Computed values

With PBEsol, we obtain for Ca2NF (Fd-3m) a lowest optical phonon at the zone centre (negative if imaginary) of 107.8 cm⁻¹. With PBEsol, we obtain for ordered InP0.4As0.4Sb0.2 (Cm) a lowest optical phonon at the zone centre (negative if imaginary) of 38.71 cm⁻¹. Calculations on the vanadium tin selenide VSn2Se6 (R-3) with rVV10 (remark: not the ground state; doubtful) yield a lowest optical phonon at the zone centre (negative if imaginary) of -78.09 cm⁻¹. Calculations on intermetallic Sc4Rh2CoPd (R-3m) with PBEsol yield a lowest optical phonon at the zone centre (negative if imaginary) of 106.2 cm⁻¹. Calculations on the lanthanum titanium nickel germanide LaTiNi2Ge2 (P-3m1) with SevenNet-l3i5 (machine-learned potential) yield a lowest optical phonon at the zone centre (negative if imaginary) of 74.85 cm⁻¹. Calculations on ordered Ta0.5Nb0.5N (P-6m2) with PBEsol yield a lowest optical phonon at the zone centre (negative if imaginary) of 183.9 cm⁻¹. Calculations on Pd7Au5 (C2/m) with PBEsol yield a lowest optical phonon at the zone centre (negative if imaginary) of 47.08 cm⁻¹. Calculations on the lead cadmium tin selenide Pb2CdSnSe4 (R3m) with PET-OMAD-S (machine-learned potential) yield a lowest optical phonon at the zone centre (negative if imaginary) of 42.66 cm⁻¹. Calculations on the tin selenide Sn5Se4 (P21/c) with PBEsol yield a lowest optical phonon at the zone centre (negative if imaginary) of 21.45 cm⁻¹. Calculations on intermetallic TiNiAl6 (C2/m) with PBEsol yield a lowest optical phonon at the zone centre (negative if imaginary) of 55.19 cm⁻¹. Calculations on Sc3As2S (Immm) with PET-MAD-S 1.6 (machine-learned potential) yield a lowest optical phonon at the zone centre (negative if imaginary) of 106.7 cm⁻¹. Calculations on ordered Cd0.8Hg0.2S0.8Se0.2 (Cm) with PET-MAD-S 1.6+D3(BJ) (machine-learned potential) yield a lowest optical phonon at the zone centre (negative if imaginary) of 22.76 cm⁻¹.